Calculated properties

We ran r2SCAN on a (0001) slab of γ-Nb5Si3 (top layer half a plane of Nb, then Nb3Si3) and found that its out-of-plane displacement of outer niobium atoms (positive away from the slab centre) is -0.11 Å.
When a random alloy of Co0.254Rh0.746 (space group Fm-3m) is calculated with r2SCAN, the formation enthalpy is 0.04 eV per atom.
We ran r2SCAN on a (10-10) slab of BaNbO3 (space group P63/mmc) (top layer half a plane of Ba2O2, then 2 O, from the bulk band edges) (remark: The ionisation energy lies outside the usual range, so it may be wrong) and found that its VBM depth below vacuum is 1.50 eV.
When Mg substituting for In in ordered In0.5Al0.5P (space group P-4m2) (optimal growth conditions for forming the defect) is calculated with r²SCAN with HSE06 band edges, the E_form at the VBM (q = +1) is 1.93 eV, the E_form at the VBM (q = 0) is 1.38 eV and the E_form at the VBM (q = -1) is 1.45 eV.
We ran r²SCAN with HSE06 band edges on N substituting for O in fergusonite LuNbO4 (at (0.25, 0.03, 0.79), Wyckoff 8f, defect E_form minimized over allowed chemical potentials) and found that its formation energy for E_F in the middle of the band gap is 1.92 eV.
We ran r2SCAN on a (001) slab of Pb2UTeO8 (space group P21/c) (top layer O, then Pb) and found that its isotropic part of the surface stress tensor (positive for tension) is 0.4 N/m.
When a random alloy of Cu2Cd0.25Zn0.75GeS4 (space group Pmn21) is calculated with HSE06, the separation between the VBM and the conduction-band edge close to wave vector (0, 0, 0.34) is 2.11 eV.
We ran r²SCAN with HSE06 band edges on Dy on Sc's site in Sc2Se3 (space group Fddd) (site 16g at 0.12 0.12 0.38, in the growth that favours it most) and found that its formation energy for E_F in the middle of the band gap is 0.16 eV.
We ran r2SCAN on a neutral Rh vacancy in NiAs-type RhBi (space group P63/mmc) (Rh-rich) and found that its energy of formation with atoms fixed at their unrelaxed positions is 0.34 eV and its total moment difference (final − initial) is 0.0 μB.
We ran r2SCAN on a (011) slab of SrP2O6 (space group P21/c) (top layer half a plane of O, then O, PO, half a plane of O and O) and found that its out-of-plane displacement of outer oxygen atoms (positive away from the slab centre) is -0.10 Å.
When a random substitutional alloy of Sc0.75Co0.25Pt3 (space group Pm-3m) is calculated with r2SCAN, the mean atomic volume is 15.5 Å³ per atom.
When a (001) slab of La2NiO4 (space group P42/ncm) (top layer 2 O, then 2 La, from the bulk band edges) is calculated with r²SCAN+U, the conduction band minimum below the vacuum level is 1.02 eV.